Calculated properties

## Si0.5Ge0.5(100)-(2×1), with one H on each dimer atom, F atom (in CF2; bonded to C; one of 2 alike) of reacted CF2 (inserted into a surface Ge-Si bond), coverage 0.82 per nm²
r²SCAN ΔSCF on r²SCAN+rVV10 geometries results
remark: not checked against measurements; one random arrangement of the alloy; other products may be lower
F 1s core-level shift (CLS) from the line of F bound to C in gas-phase CF2: -4.76 eV
F 1s binding-energy shift excluding final-state relaxation, relative to F bound to C in gaseous CF2: -1.94 eV
F 1s core-level shift minus its initial-state part, relative to F bonded to C in gas-phase CF2: -2.82 eV

## gaseous BaI, name: barium monoiodide
PBE0-D3(BJ)//ωB97X-D3(BJ) results
remark: not checked against measurements; probably a little low, as the bonds to iodine come out too short
E(neutral) − E(anion) at the anion's equilibrium geometry: 0.97 eV

## amorphous Ga-Zn oxide (Ga:Zn = 1:2), Zn atom (bonded to 3 O and 1 H; to 4 O without the defect; 1.71 Å from the defect) at an O vacancy holding one H (charge +1; as H on metal; the missing O was bonded to 1 Ga and 3 Zn; nearest metals Ga at 1.8 Å, Zn at 1.9 Å, Zn at 2.4 Å, Zn at 3.0 Å and Zn at 3.2 Å)
LAK on r²SCAN geometries results
remark: such values missed their lab check; a learned potential made the glass
C_Q (e²qQ/h) of ⁶⁷Zn: -31.8 MHz

## the reaction CH3NH* → CH3* + NH* on Al/Co-terminated CoAl(110)
optB88-vdW//rev-vdW-DF2 results
remark: the same calculation in rev-vdW-DF2 missed its lab check
reaction barrier measured from the adsorbed reactant: 1.31 eV

## amorphous In-Ga-Zn oxide (In:Ga:Zn = 1:1:4), O atom (bonded to 2 Ga and 1 Zn; 2.91 Å from the defect) at an O vacancy (charge 0; the missing O was bonded to 1 Ga and 2 Zn; nearest metals Ga at 1.5 Å, Zn at 1.7 Å, Zn at 1.7 Å, Zn at 3.4 Å and Zn at 3.4 Å)
r2SCAN meta-GGA results
remark: such values missed their lab check; a learned potential made the glass
C_Q(¹⁷O): 4.47 MHz
quadrupolar asymmetry parameter ηQ: 0.15

## gaseous BiOCl, name: chlorooxobismuth
PBE0-D3(BJ)//ωB97X-D3(BJ) results
remark: not checked against measurements
vertical ionization energy: 9.85 eV
IP_ad: 9.44 eV
electron affinity at the fixed neutral geometry: 1.84 eV
electron affinity (adiabatic): 2.11 eV
E(neutral) − E(anion) at the anion's equilibrium geometry: 2.22 eV

## orthorhombic Y3Ge5 (No. 43), relaxed using the r2SCAN functional, a the shortest axis and b the longest
r2SCAN meta-GGA results
Fermi velocity averaged over the Fermi surface: 4.51 ×10⁵ m/s

## orthorhombic TaRuB (No. 51), r2SCAN-optimized geometry with lattice parameters b < c < a
PBEsol + Boltzmann transport with a constant mean free path results
remark: not checked against measurements
relative resistivity change in a transverse magnetic field (orbital effect, averaged over three axes, B times mean free path of 100 T nm): 2.1 %
relative resistivity change in a transverse magnetic field (orbital effect, averaged over three axes, B times mean free path of 1000 T nm): 58 %
orbital magnetoresistance with field parallel to current (average of three axes, B times mean free path = 100 T nm): 0.81 %
orbital magnetoresistance with field parallel to current (average of three axes, B times mean free path = 1000 T nm): 12 %

## adsorbate-free Al(111), C atom (bonded to 3 H and Al; one of 2 alike) of intact adsorbed AlMe2Cl, θ = 0.91 nm⁻²
r²SCAN+rVV10 results
min. C-H bond distance: 1.09 Å
maximum C–H bond length: 1.10 Å
C–Al bond length: 1.97 Å
height relative to the topmost heavy atom of the surface before adsorption: 3.5 Å

## 4H-SiC, complex of a F atom occupying a C lattice site and a Ge atom occupying a Si lattice site, 4H structure, net charge +3, Cs-symmetric geometry
r2SCAN meta-GGA results
smallest bond length r(F–Si) at the defect centre: 1.866 Å
net spin magnetic moment: 0 μB

## slab model of the orthorhombic Pca21 ZrO2 (101) surface (free-standing, 8 cation layers), bulk polarization along c, N in place of O on the positive termination and H⁺ bound to the negative one, 1 of each per 37 Å² cell
r²SCAN+rVV10 results
remark: not checked against measurements
d_1,2 (cation layers numbered from the P+ surface): 1.333 Å
d_2,3 (cation layers numbered from the P+ surface): 1.999 Å
d_3,4 (cation layers numbered from the P+ surface): 1.786 Å
d_4,5 (cation layers numbered from the P+ surface): 1.859 Å
d_5,6 (cation layers numbered from the P+ surface): 1.800 Å
d_6,7 (cation layers numbered from the P+ surface): 1.926 Å

## O at the Σ3 (112)[1-10] symmetric tilt grain boundary in bcc Mo, one solute atom per 0.73 nm²
RPBE results
remark: only its sign in r2SCAN was checked against measurements
Rice-Wang embrittlement energy per solute atom, signed negative for embrittlers and positive for cohesion enhancers, solute not redistributed after cleavage: -2.76 eV

## five-coordinate site of α-AlF3(01-12), ligand transfer F* + GeCl4 → Cl* + GeFCl3, which hands Cl to a top Al atom (originally bonded to 5 F), in-plane supercell area: 1.92 nm2
r²SCAN+rVV10 results
remark: not checked against measurements; the ligand ends on another atom
energy change of reaction, separated reactants to products after desorption: 0.43 eV
E_des of the gaseous product: 0.79 eV

## am-InGaZnO4, O atom (bonded to 3 In; 3.11 Å from the defect) (the lower in shift of 2 such) at an O vacancy holding one H (charge -1; as H on metal; the missing O was bonded to 1 In, 1 Ga and 1 Zn; nearest metals In at 1.5 Å, Ga at 1.6 Å, Ga at 2.6 Å, Ga at 3.5 Å and Ga at 3.6 Å)
r2SCAN meta-GGA results
remark: not checked against measurements; a learned potential made the glass; the structure isn't a minimum in HSE06; metals trap two of the electrons, and in HSE06 such forms are almost never as stable as charge +1; without the cell's charged background, about 0.2 eV higher per unit of positive charge; with the core hole its sign may differ
ΔEB(O 1s, initial state) with respect to the pristine-film O average: -0.59 eV
ΔEB(O 1s, initial state) with respect to the same site in the defect-free cell: -0.21 eV

## Ge•(O₂Ge) dangling bond near the Ge(001)/GeO2 boundary in interface model 2, 1.1 Å into the amorphous GeO2 from interface 1, total charge 0, reaction: Ge• + H2 → Ge-H + H
RPBE results
remark: one path at one site in one model; the products have a lower arrangement; not checked against measurements
final-state energy relative to the isolated neutral dangling bond and gas-phase H2: 1.89 eV

## atomic Br adsorbate on the Al3Ta(110) surface with Al termination
optB88-vdW//rev-vdW-DF2 results
remark: the same calculation in rev-vdW-DF2 missed its lab check on binding energies
harmonic ΔG_ads at 200 °C, 10 Pa: -2.46 eV
harmonic ΔG_ads at 300 °C, 10 Pa: -2.26 eV
harmonic ΔG_ads at 400 °C, 10 Pa: -2.06 eV

## gaseous Si(CH2SiMe3)F3⁺, doublet, cation of: trifluoro(trimethylsilylmethyl)silane
ωB97X-D3(BJ) results
largest F-Si-F angle (at the central atom): 110 degrees

## gas-phase dissociation GeH3(OtBu) → GeH2(OtBu) + H
r²SCAN-D4//ωB97X-D3(BJ) results
remark: not checked against measurements
bond cleavage energy at 0 K: 3.34 eV

## SiClOC(CH3)(CHC(CH3)(O)) adsorbed on Si-terminated NiSi2(111)
rev-vdW-DF2 results
remark: this method missed its lab check
formation energy referenced to gas-phase CH4, H2O, SiH4, HCl and H2: 2.40 eV

## an O vacancy in a stack of amorphous HfO2 between Ti3AlC(001) electrodes, 2.1 Å from the electrode's outer plane at interface 2, at a site bonded to 2 Hf + 1 Ti, 7.2×10¹³ per cm²
r2SCAN meta-GGA results
remark: one site in one model; not checked against measurements
E_f at the electrode's EF (O2 molecule reference): 5.85 eV
gettering energy of this site's O into interior interstitial sites of the electrode (negative = favorable): 1.49 eV
O scavenging energy with this site's O substituting at an already empty C site in the electrode (negative = energy gain): -0.01 eV
E(O moved to nearer interface) − E(O at this site): 0.37 eV

## non-crystalline In–Ga–Zn oxide with [In]:[Ga]:[Zn] = 5:1:3, O atom (bonded to 1 Ga and 2 Zn; 3.17 Å from the defect) at an O vacancy (charge 0; the missing O was bonded to 1 Ga and 2 Zn; nearest metals Ga at 1.6 Å, Zn at 1.7 Å, Zn at 1.8 Å, In at 3.0 Å and Ga at 3.4 Å)
HSE06 on r²SCAN geometries results
remark: such values missed their lab check; a learned potential made the glass
C_Q(¹⁷O): 5.34 MHz

## tetragonal ZrO2 (P42/nmc) with cation sites 3.12% occupied by Ge and O sites 3.12% vacant, uncompensated, fully relaxed, single Zr31GeO62 SQS
r²SCAN+rVV10 results
mean Bader charge on Ge atoms: 0.40 e
mean Bader charge on Zr atoms: 2.69 e
mean Bader charge on O atoms: -1.35 e

## amorphous SiO2 surface bearing 4.1 OH per square nanometer, etch step (*O)3SiCl + Cl2(g) → (*O)2SiCl2 + *OCl (Cl2 breaking the Si-O back bond), Si site with initial Si-O bond lengths of 1.61, 1.63 and 1.64 Å and Si-Cl of 2.01 Å, cleavage of the 1.64 Å bond, 1.45 nm² surface cell
transition-state theory on r²SCAN+rVV10 results
remark: this method missed its lab check on barriers; a lower path may exist; one patch of a glass that a learned potential made; one site of one small amorphous model; the surface is metastable, as it has a lower form
common logarithm of the rate in s⁻¹ per empty site for crossing the barrier from the gas at 1 Torr and 25 °C: -40.4
common logarithm of the rate in s⁻¹ per empty site for crossing the barrier from the gas at 1 Torr and 250 °C: -21.9
common logarithm of the rate in s⁻¹ per empty site for crossing the barrier from the gas at 1 Torr and 600 °C: -12.0
log10 k (k in s⁻¹, reaction from the adsorbed state, 25 °C): -37.9
log10 k (k in s⁻¹, reaction from the adsorbed state, 250 °C): -16.5
log10 k (k in s⁻¹, reaction from the adsorbed state, 600 °C): -5.1

## Na/Ga co-substituted wurtzite ZnO with cation-site fractions of 25% Na and 25% Ga, fully relaxed, single Zn24Na12Ga12O48 SQS
HSE06 hybrid DFT results
remark: not checked against measurements
ε⊥(0) relative to c at fixed strain: 9.25
c-axis static dielectric constant, strain-clamped: 8.85